Calculated properties

With r²SCAN+rVV10, we obtain for a vacuum-separated Hf0.5Zr0.5O2 (011) slab containing 8 cation planes and constructed from the non-centrosymmetric orthorhombic structure (space group Pca2_1) (polar axis c, Hf and Zr in alternate planes, with 2 × (O replaced by 2 F) on each face per 37 Å² cell) (remark: not checked against measurements) a mean bond length of F bound to 1 cation (at the polarization's negative face) of 1.88 Å, a mean Bader charge of F bound to 1 cation (at the polarization's negative face) of -0.65 e, a mean M–(μ_2-F) bond distance on the face with negative bound charge of 2.14 Å, a mean net atomic charge from Bader analysis for fluorine bonded to 2 cations on the face at the negative end of the polarisation of -0.77 e, a mean M–(μ_3-O) bond distance on the face with negative bound charge of 2.07 Å and a mean net atomic charge from Bader analysis for oxygen bonded to 3 cations on the face at the negative end of the polarisation of -1.27 e. Calculations on a free-standing (100) slab of tetragonal (P42/nmc) HfO2 with 8 cation layers (indexed on a 3.6 × 3.6 × 5.2 Å cell, with 3 × (O replaced by 2 F) on each face per 37 Å² cell) with r²SCAN+rVV10 (remark: not checked against measurements; it may have no barrier to the lower form; only metastable) yield a mean bond length of F bound to 1 cation (at the face with the higher vacuum level) of 1.89 Å, a mean Bader charge of F bound to 1 cation (at the face with the higher vacuum level) of -0.66 e, a mean cation–F bond length for 3-coordinate F on the higher-vacuum-level side of 2.28 Å, an average net Bader charge of F with 3 cation neighbors at the face with the higher E_vac of -0.78 e, a mean cation–O bond length for 3-coordinate O on the higher-vacuum-level side of 2.06 Å and an average net Bader charge of O with 3 cation neighbors at the face with the higher E_vac of -1.26 e. With r²SCAN+rVV10, we obtain for a vacuum-separated ZrO2 (110) slab containing 8 cation planes and constructed from the non-centrosymmetric orthorhombic structure (space group Pca2_1) (polar axis c, with 1 × (O replaced by 2 F) on each face per 37 Å² cell) (remark: not checked against measurements) an average bond length of surface F bonded to 1 cation of 1.92 Å, an average Bader charge of surface F bonded to 1 cation of -0.70 e, an average bond length of 2-fold coordinated surface F of 2.20 Å, a mean Bader charge of 2-coordinate fluorine at the surface of -0.78 e, an average bond length of 3-fold coordinated surface O of 2.11 Å and a mean Bader charge of 3-coordinate oxygen at the surface of -1.30 e.